Al1 P1 (Imm2, #44), neutral P-on-Al antisite (P_{Al}), under +0.8% of biaxial strain in the (110) plane, 32-atom cell, Al-rich / PET-MAD-S 1.6 (machine-learned potential) / formation energy: 4.43 eV
Ag1 Al1 Cu1 (P3m1, #156), neutral Ag-on-Al antisite (Ag_{Al}), 27-atom cell / LDA (remark: doubtful) / density of states within about 0.4 eV of the Fermi level: 0.335 states/eV per atom
Al9 Nb1 Ti2 (C2/m, #12), Hg atom occupying an Al lattice site (Hg_{Al}) (site 1 of 4), 1 in 18 / r²SCAN / substitution energy: 1.50 eV
Ag1 Mg1 (R-3m, #166), (11-20) slab, 7.5 Å film / LDA / work function: 3.96 eV